Formula & System & Theory & Remark & Result \\
\hline
SiCl$_4$/IrSi(011), Si-terminated, axes b < a < c & - & r2SCAN+rVV10//rev-vdW-DF2 & the same calculation in rev-vdW-DF2 missed its lab check & adsorption energy E$_{ads}$ (negative = bound) -0.52 eV; formation energy w.r.t. HCl(g) + SiH$_4$(g) + H$_2$(g) -3.85 eV \\
AlCl3 adsorbed on hydroxylated bixbyite In2O3(111), with 3.4 bridging OH per nm² & coverage 0.56 per nm², intact & RPBE-D3//r2SCAN+rVV10 & not checked against measurements; counts from the monomer, though the vapour can be largely dimers; at best metastable, as a reacted form is lower in r2SCAN+rVV10 & adsorption energy (negative if bound) -2.66 eV \\
ZnCl$_2$ on the wurtzite ZnO(10$\bar{1}$0) facet, hydroxylated with 3.0 terminal and 3.0 bridging OH per nm² and carrying 3.0 H$_2$O per nm² & adsorbed as the whole molecule, 0.75 per square nanometre & rev-vdW-DF2//r2SCAN+rVV10 & not checked against measurements; a bond of the surface opens & adsorption energy (negative if bound) -1.70 eV \\
Al(NMe2)3 adsorbed on amorphous SiO2 with 4.1 OH per nm² & coverage 0.69 per nm², intact & RPBE-D3//r2SCAN+rVV10 & the same calculation in r2SCAN+rVV10 missed its lab check; one small patch, and a learned potential made the glass; counts from the monomer, though the vapour can be largely dimers; the surface is metastable, as it has a lower form; at best metastable, as a reacted form is lower in r2SCAN+rVV10 & adsorption energy (negative if bound) -1.11 eV \\
HCl adsorbed on Si(111), with one CH3 on each top Si atom & coverage 0.87 per nm², intact & HSE06-D3//r2SCAN+rVV10 & not checked against measurements & adsorption energy (negative if bound) -0.15 eV \\
GaEt3 adsorbed on amorphous InGaZnO4 with 6.9 OH per nm² & coverage 0.86 per nm², intact & RPBE-D3//r2SCAN+rVV10 & not checked against measurements; one small patch, and a learned potential made the glass; the surface is metastable, as it has a lower form & adsorption energy (negative if bound) -1.21 eV \\
SiH(NMe2)3 adsorbed on bare Cu(111) & adsorbed as the whole molecule, 1.14 per square nanometre & rev-vdW-DF2 & the same calculation in r2SCAN+rVV10 missed its lab check & adsorption energy (negative if bound) -0.91 eV \\
MoO$_2$Cl$_2$ on AlN(0001) with the top Al atoms 75% NH$_2$- and 25% NH$_3$-covered & adsorbed as the whole molecule, 1.00 per square nanometre & rev-vdW-DF2//r2SCAN+rVV10 & not checked against measurements; the slab has an unscreened polarization field & adsorption energy (negative if bound) -0.44 eV \\